Calculated properties

Task: estimate the DFT-PBEsol result for MgZn3STe2Se (space group Pmm2, #25) (remark: doubtful).
Answer: direction-averaged optical dielectric constant 7.253 and polarization-averaged long-wavelength refractive index 2.693